Compound & Theory & Remark & Result \\
\hline
isolated Ag(ads) at step B (triangular microfacet) of Cu(111) & RPBE & the same calculation in r2SCAN+rVV10 missed its lab check on barriers & hopping barrier on the upper terrace 0.038 eV; hopping barrier along the step's foot 0.245 eV; barrier for descending the step by a hop, from its upper edge 0.304 eV; Ehrlich-Schwoebel barrier by a hop (descent saddle less terrace saddle) 0.248 eV; barrier for descending the step by exchange, from its upper edge 0.354 eV; Ehrlich-Schwoebel barrier by exchange (descent saddle less terrace saddle) 0.299 eV \\
one Ta adatom at the A step of Co(0001), the step with a square microfacet & r2SCAN+rVV10 & this method missed its lab check on barriers & hopping barrier on the upper terrace 0.252 eV; hopping barrier along the step's foot 0.267 eV; barrier for descending the step by a hop, from its upper edge 1.226 eV; Ehrlich-Schwoebel barrier by a hop (descent saddle less terrace saddle) 1.400 eV; barrier for descending the step by exchange, from its upper edge 0.188 eV; Ehrlich-Schwoebel barrier by exchange (descent saddle less terrace saddle) 0.361 eV \\
isolated Co(ads) at step B (triangular microfacet) of Rh(111) & RPBE & the same calculation in r2SCAN+rVV10 missed its lab check on barriers & hopping barrier on the upper terrace 0.191 eV; hopping barrier along the step's foot 0.347 eV; barrier for descending the step by a hop, from its upper edge 0.489 eV; Ehrlich-Schwoebel barrier by a hop (descent saddle less terrace saddle) 0.370 eV; barrier for descending the step by exchange, from its upper edge 0.350 eV; Ehrlich-Schwoebel barrier by exchange (descent saddle less terrace saddle) 0.230 eV \\
single Cu atom adsorbed at a close-packed step of W(110) & RPBE & the same calculation in r2SCAN+rVV10 missed its lab check on barriers & hopping barrier on the upper terrace 0.249 eV; hopping barrier along the step's foot 0.313 eV; barrier for descending the step by a hop, from its upper edge 0.378 eV; Ehrlich-Schwoebel barrier by a hop (descent saddle less terrace saddle) 0.201 eV \\
a single Pt adatom at a close-packed step of Mo(110) & PBEsol & the same calculation in r2SCAN+rVV10 missed its lab check on barriers & hopping barrier on the upper terrace 0.609 eV; hopping barrier along the step's foot 0.478 eV; barrier for descending the step by a hop, from its upper edge 0.779 eV; Ehrlich-Schwoebel barrier by a hop (descent saddle less terrace saddle) 0.297 eV; barrier for descending the step by exchange, from its upper edge 0.847 eV; Ehrlich-Schwoebel barrier by exchange (descent saddle less terrace saddle) 0.365 eV \\
isolated Ru adatom at the B-type step of Ru(0001), triangular microfacet, with every third step-edge site occupied by W & PBEsol & the same calculation in r2SCAN+rVV10 missed its lab check on barriers; the added element's arrangement is assumed & hopping barrier on the upper terrace 0.748 eV; hopping barrier along the step's foot 0.751 eV; barrier for descending the step by a hop, from its upper edge 0.787 eV; Ehrlich-Schwoebel barrier by a hop (descent saddle less terrace saddle) -0.034 eV; barrier for descending the step by exchange, from its upper edge 0.838 eV; Ehrlich-Schwoebel barrier by exchange (descent saddle less terrace saddle) 0.016 eV \\
single Al adatom at a B-type step on Al(111) with Si in every other edge site & r2SCAN+rVV10 & this method missed its lab check on barriers; the added element's arrangement is assumed & hopping barrier on the upper terrace 0.125 eV; hopping barrier along the step's foot 0.407 eV; barrier for descending the step by a hop, from its upper edge 0.014 eV; Ehrlich-Schwoebel barrier by a hop (descent saddle less terrace saddle) -0.224 eV; barrier for descending the step by exchange, from its upper edge 0.087 eV; Ehrlich-Schwoebel barrier by exchange (descent saddle less terrace saddle) -0.150 eV \\
single Ir adatom at an A-type step on Ir(111) with Co in every other edge site & PBEsol & the same calculation in r2SCAN+rVV10 missed its lab check on barriers; the adatom is metastable, as it's lower once it enters or rearranges the surface; the added element's arrangement is assumed & hopping barrier on the upper terrace 0.473 eV; hopping barrier along the step's foot 1.467 eV; barrier for descending the step by a hop, from its upper edge 0.758 eV; Ehrlich-Schwoebel barrier by a hop (descent saddle less terrace saddle) 0.008 eV; barrier for descending the step by exchange, from its upper edge 0.134 eV; Ehrlich-Schwoebel barrier by exchange (descent saddle less terrace saddle) -0.616 eV \\
Ag monomer at a B step, the kind with triangular microfacets, on Ag(111) & r2SCAN+rVV10 & this method missed its lab check on barriers & hopping barrier on the upper terrace 0.057 eV; hopping barrier along the step's foot 0.322 eV; barrier for descending the step by a hop, from its upper edge 0.391 eV; Ehrlich-Schwoebel barrier by a hop (descent saddle less terrace saddle) 0.339 eV; barrier for descending the step by exchange, from its upper edge 0.172 eV; Ehrlich-Schwoebel barrier by exchange (descent saddle less terrace saddle) 0.119 eV \\
single Mo atom adsorbed at a close-packed step of Ta(110) & r2SCAN+rVV10 & this method missed its lab check on barriers; the program warned about an electronic state; the slab's magnetism may be an artefact & hopping barrier on the upper terrace 0.564 eV; barrier for descending the step by a hop, from its upper edge 2.161 eV; barrier for descending the step by exchange, from its upper edge 0.343 eV \\
a single W adatom at an A step (with a square microfacet) of Pt(111) & RPBE & the same calculation in r2SCAN+rVV10 missed its lab check on barriers; the adatom is metastable, as it's lower once it enters or rearranges the surface & hopping barrier on the upper terrace 0.176 eV; hopping barrier along the step's foot 1.027 eV; barrier for descending the step by a hop, from its upper edge 1.286 eV; Ehrlich-Schwoebel barrier by a hop (descent saddle less terrace saddle) 0.957 eV; barrier for descending the step by exchange, from its upper edge 0.052 eV; Ehrlich-Schwoebel barrier by exchange (descent saddle less terrace saddle) -0.277 eV \\